According to transition-state theory on r²SCAN+rVV10, (cyclopentadienyl)tris(dimethylamido)hafnium adsorbed on bare W(110) (1.13 nm² cell, gas at 10 Pa) (remark: crowded by its periodic images; the adsorbed molecule has a nearly broken bond) has a log10 of the equilibrium fractional coverage of the molecular (non-dissociated) precursor state at 250 °C, ignoring its reactions of 0.0.
At the transition-state theory on optB88-vdW//r²SCAN+rVV10 level, tricarbonyl(2,3-dimethylbutadiene)ruthenium adsorbed on amorphous HfO2 with 6.7 OH per nm² (1.19 nm² cell, gas at 10 Pa) (remark: not checked against measurements; one patch of a glass that a learned potential made) shows a log10 of the equilibrium fractional coverage of the molecular (non-dissociated) precursor state at 250 °C, ignoring its reactions of -3.8.